DFT results

GaMe3 adsorbed on α-quartz SiO2(0001) with 9.7 F per nm², adsorbed as the whole molecule, 0.70 per square nanometre
functional: ωB97M-V//r2SCAN+rVV10
remark: not checked against measurements
binding energy to the surface (negative if bound): -0.36 eV